Simulation summary

r2SCAN+U predicts that the (010) surface of MgCo2(PO4)2 in P21/c (ending in half a plane of Mg over O, from the bulk band edges) has a VBM depth below vacuum of 6.6 eV.
r2SCAN+rVV10 gives the (10-4) surface of Sr2SiTe2S2 in P21/m, no. 11 (outermost layer Sr0.5Te0.5 (out of Sr2SiTe2S2), subsurface a half-occupied layer of Sr2SiTe2S2, Sr1.5SiTe1.5S2 (out of Sr2SiTe2S2) and Sr2SiTe2S2, from the bulk band edges) a VBM depth below vacuum of 3.4 eV.